Computed values

We ran DFT-r2SCAN on Re on Ga's site in β-Ga2O3 (space group C2/m) (on the Ga site with 6 O neighbours at a mean 2.00 Å, net spin 2 μB at charge +2 and 3 μB at charge +1) (remark: from an extrapolated curve; such barriers missed their lab check, and real ones can be far lower) and found that its classical capture barrier from the configuration-coordinate curves (electron capture at charge +2) is 0.25 eV.
We ran DFT-r2SCAN on scandium substituting for gallium next to fluorine at an interstitial site in GaN (net spin 0 μB at charge +1 and 1 μB at charge 0) (remark: the same atoms are lower as another defect; one charge is never the lowest (negative U); one vibration describes it poorly; one charge would lose its carrier to a band; from an extrapolated curve; such barriers missed their lab check, and real ones can be far lower) and found that its classical capture barrier from the configuration-coordinate curves (electron capture at charge +1) is 0.10 eV.
When Ba on Hf's site next to interstitial H in monoclinic HfO2 (space group P21/c) (net spin 0 μB at charge +1 and 1 μB at charge 0) is calculated with DFT-r2SCAN (remark: one charge is never the lowest (negative U); the carrier changes its orbital on the way; from an extrapolated curve; such barriers missed their lab check, and real ones can be far lower), the classical capture barrier from the configuration-coordinate curves (electron capture at charge +1) is 0.01 eV and the Marcus capture barrier (electron capture at charge +1) is 0.00 eV.